Computed values

We ran DFT (r2SCAN) on half-Heusler MnNiSb and found that its interband ε_2 at 3 eV is 14 and its interband ε_2 at 5 eV is 10. When Cu2NiTe4 [Imma] is calculated with hybrid DFT (HSE06), the largest unsigned sphere-projected magnetic moment among nickel sites is 0.94 μB. We ran DFT (r2SCAN) on Rh2CuIn [P4/mmm] and found that its optical reflectivity R at 450 nm is 54 %, its optical reflectivity R at 550 nm is 55 %, its optical reflectivity R at 633 nm is 56 % and its optical reflectivity R at 650 nm is 56 %. We ran DFT (r2SCAN) on La2Sn5Ge [I4mm] and found that its width of the hyperbolic region is 0.00 eV and its average interband ε₂ between 800 and 2500 nm is 76. When Ni2TeSe [Amm2] is calculated with DFT (r2SCAN), the average Bader charge of Ni is 0.20 e, the average Bader charge of Te is 0.02 e and the average Bader charge of Se is -0.43 e. We ran r2SCAN+U on Sr2BiFeO5 [Cmc21] and found that its ΔE_hull is 78 meV/atom, its crystallographic density D_x is 6.12 g/cm³ and its ΔH_f (incl. SOC) is -2.189 eV/atom. We ran DFT (r2SCAN) on LaAg6Ga2 [P4/mmm] and found that its modulus of the gallium nuclear quadrupole coupling e²Qq/h is 8.96 MHz and its highest Ga NQR frequency is 4.48 MHz. We ran r2SCAN+rVV10 on Y7InSe5 [Cmcm] and found that its average Bader charge of Y is 1.52 e, its average Bader charge of In is -2.28 e and its average Bader charge of Se is -1.67 e. We ran DFT (r2SCAN) on HfTiZn [P4/nmm] and found that its modulus of the titanium nuclear quadrupole coupling e²Qq/h is 5.37 MHz, its highest Ti NQR frequency is 1.15 MHz, its EFG tensor eigenvalue V_zz for Zn is -2.14 ×10²¹ V/m², its EFG asymmetry parameter η at the Zn site is 0.00, its modulus of the zinc nuclear quadrupole coupling e²Qq/h is 6.30 MHz and its highest Zn NQR frequency is 1.89 MHz. We ran DFT (r2SCAN) on FeCo4 [R-3m] and found that its average volume per atom is 11.2 Å³/atom. When Ba3Ge2Sb2 [Immm] is calculated with r2SCAN+rVV10, the wavelength of the dip in R(λ) is 590 nm and the R at the reflectance dip is 32 %. When AsP2O7 [P1] is calculated with DFT (r2SCAN), the O 2p orbital occupancy per atom is 4.9 and the occupied O 2p band centre relative to the VBM is -3.94 eV. When Ba8RhPdAu2 [P2/m] is calculated with DFT (r2SCAN), the calculated band gap is 0.00 eV. When Y2ScAg3 [P4/mmm] is calculated with DFT (r2SCAN), the bulk elastic modulus is 77 GPa. When MgZrTeO6 [P-31c] is calculated with r2SCAN shifted to the HSE06 gap, the photon energy at which the direct absorption coefficient reaches 1 μm⁻¹ is 4.85 eV, the calculated absorption edge offset above E_g is 0.10 eV, the photon energy at which the direct absorption coefficient reaches 10 μm⁻¹ is 5.32 eV, the direct-transition absorption coefficient α(589 nm) is 0.00 per μm and the ideal PCE at 0.5 μm absorber thickness (direct transitions only) is 0.0 %. When Ca2Cu3AuGe4 [P-4m2] is calculated with DFT (r2SCAN), the D(E_F) with spin-orbit interaction is 0.35 per eV per atom.